DFT results

compound; space group; case; theory; remark; result
Ta13Mo3; Amm2; -; HSE12s; -; density of states within about 0.4 eV of the Fermi energy 0.963 states/eV per atom
Zr4N; Pm-3m; C_{N} center, 1 in 8; LDA; doubtful: it includes the strain energy of another functional's geometry; energy of substitution 3.1 eV
CuNiIrS4; Imma; neutral Ni_{Ir} center, 28-atom cell; AM05; -; density of states within about 0.4 eV of the Fermi energy 0.529 states/eV per atom
TiWMn4; F-43m; neutral V_{Ti} center, 24-atom cell; GGA-PBEsol; -; density of states within about 0.4 eV of the Fermi energy 1.357 states/eV per atom
FeBi2HfO6(010) slab; P21/c; 12.0 Å film; r2SCAN+rVV10; -; VBM depth below vacuum 4.2 eV
ZrTiSn2Se8; P3m1; neutral Se vacancy (site 8 of 8), 48-atom cell, from the pure elements; r2SCAN+D3(BJ)-ATM; -; E_f 3.7 eV
Ga6Se5S; P3m1; Ge_{Ga} center (site 4 of 6), 1 in 24; r2SCAN+D3(BJ); -; "lattice parameter a 3.740 Å; unit-cell edge length c 23.92 Å; average bond length at the dopant site (4 nearest neighbors) 2.467 Å; per-atom volume change ΔV/V_0 0.507 %"
Y5Sc3Sb8; R-3m; neutral V_{Sb} center (next to 3 Sc and 3 Y), 32-atom cell; HSE; -; theoretical HOMO-LUMO gap 0.000 eV
ordered Sn0.25Si0.75Se2; C2; -; GGA-PBEsol; -; mean atomic volume 27 Å^3/atom
ordered As2S1.5Te1.5; Cm; two-dimensional crystal, 1 layer; LDA; -; theoretical band gap 0.9 eV
Rh2AgSn4(10-11) slab; R-3m; 10.9 Å film; PBEsol+DMFT; -; "largest paramagnetic-state d-shell local moment at long times 0.063 μ_B; largest unscreened (instantaneous) d-shell local moment 1.126 μ_B; mass enhancement m*/m 1.040"
Ni2SiO4; Fd-3m; -; HSE; -; net spin moment 0.6 μ_B/atom